Q: What does DFT (r2SCAN) give for Tl₂AgGaF₆ [#12]?
A: The net magnetic moment μ is 0.00 μ_B/atom.

Task: estimate the DFT-PBE result for LaRh [#63].
Answer: net magnetic moment μ 0.00 μ_B/atom

Q: What does r²SCAN+rVV10 give for HgAl₂PoTe₃ [#8]?
A: The net magnetic moment μ is 0.00 μ_B/atom.

Q: What does DFT (r2SCAN) give for LiAgSe [#1]?
A: The net magnetic moment μ is 0.00 μ_B/atom.

Q: What does r²SCAN+rVV10 give for ReNCl₄ [#79]?
A: The net magnetic moment μ is 0.00 μ_B/atom.

Q: What does rev-vdW-DF2 give for SrPbTe₂ [#166]?
A: The net magnetic moment μ is 0.00 μ_B/atom.

Q: What does r²SCAN+U give for MnI₂ [#227] (remark: the magnetic order is undecided)?
A: The net magnetic moment μ is 1.67 μ_B/atom.

Task: estimate the DFT (r2SCAN) result for K₂BaSiO₄ [#31].
Answer: net magnetic moment μ 0.00 μ_B/atom

Task: estimate the r²SCAN+rVV10 result for TlGaSb₂O₈ [#44].
Answer: net magnetic moment μ 0.00 μ_B/atom

Task: estimate the DFT-PBE result for SrGa₂SiSe₆ [#1].
Answer: net magnetic moment μ 0.00 μ_B/atom

Task: estimate the DFT (r2SCAN) result for PmPd6Bi [Fm-3m] (remark: 4f moments left out).
Answer: net magnetic moment μ 0.00 μ_B/atom

Q: What does DFT-PBE give for Ta₄PtB₄ [#59]?
A: The net magnetic moment μ is 0.00 μ_B/atom.

Q: What does r²SCAN+U give for CaNi(SeO₃)₂ [#15]?
A: The net magnetic moment μ is 0.00 μ_B/atom.

Q: What does DFT-PBE give for LaRh₂Sn [#63]?
A: The net magnetic moment μ is 0.00 μ_B/atom.

Task: estimate the DFT-PBE result for UFeSi [#62].
Answer: net magnetic moment μ 0.35 μ_B/atom

Task: estimate the DFT (r2SCAN) result for NaW₂O₆ [#63].
Answer: net magnetic moment μ 0.00 μ_B/atom

Q: What does r²SCAN+rVV10 give for Fe₂BrF₅ [#44]?
A: The net magnetic moment μ is 0.00 μ_B/atom.

Q: What does hybrid DFT (HSE06) give for LiHCO₃ [#9]?
A: The net magnetic moment μ is 0.00 μ_B/atom.

Q: What does DFT (r2SCAN) give for GeF₂ [#36]?
A: The net magnetic moment μ is 0.00 μ_B/atom.

Q: What does r²SCAN+rVV10 give for Fe2OSe [P4/mmm]?
A: The net magnetic moment μ is 0.00 μ_B/atom.

Q: What does r²SCAN+D4 give for CuGaI₄ [#82]?
A: The net magnetic moment μ is 0.00 μ_B/atom.

Q: What does DFT-PBE give for BaO [#194]?
A: The net magnetic moment μ is 0.00 μ_B/atom.

Task: estimate the DFT (r2SCAN) result for YbPt₃ [#221].
Answer: net magnetic moment μ 0.00 μ_B/atom

Q: What does r²SCAN+rVV10 give for Os3C4O4I8 [P-1]?
A: The net magnetic moment μ is 0.00 μ_B/atom.